Simulation summary

| Formula | Space group | Case | Theory | Remark | Formation energy [eV] |
|---|---|---|---|---|---|
| tetragonal yttrium nickel copper phosphide Y2Ni4CuP3 | P-4m2 | neutral Y vacancy, 40-atom supercell, referenced to the pure elements | r2SCAN+rVV10 | doubtful: it includes the strain energy of another functional's geometry | 4.78 |
| monoclinic SnGe6Si | Cm | neutral Sn vacancy (next to 2 Ge and 2 Si), 32-atom supercell, referenced to the pure elements | HSE06 hybrid DFT | doubtful: it includes the strain energy of another functional's geometry | 3.21 |
| vacancy-ordered double perovskite Cs2TeBr6 | - | neutral Cs vacancy, 36-atom supercell, referenced to the pure elements | r2SCAN meta-GGA | doubtful: the cell's symmetry or starting geometry may have kept it from a lower structure | 5.13 |
| tetragonal Ca2Pd3AuGa4 intermetallic | P-4m2 | neutral antisite Pd on the Ga sublattice (site 3 of 3), 30-atom supercell, referenced to the pure elements | DFT (PBEsol) | - | 0.75 |